Computed values

Q: What does r2SCAN give for ZrPd$_4$Sb (space group Cmmm)?
A: The reflectance (450 nm) is 50 %, the reflectance (550 nm) is 49 %, the reflectance (633 nm) is 51 % and the reflectance (650 nm) is 51 %.